{"formula": "Ca3Tl2Pb", "sg": "Cmmm, no. 65", "xc": "r2SCAN", "absorption of a small sphere in water (400 to 700 nm) [μm²/μm³]": 33, "absorption of a small sphere in water (700 to 1350 nm) [μm²/μm³]": 3.2}
{"formula": "TaNiRuPd", "sg": "Pmmm", "xc": "r2SCAN", "absorption of a small sphere in water (400 to 700 nm) [μm²/μm³]": 7.8, "absorption of a small sphere in water (700 to 1350 nm) [μm²/μm³]": 2.5}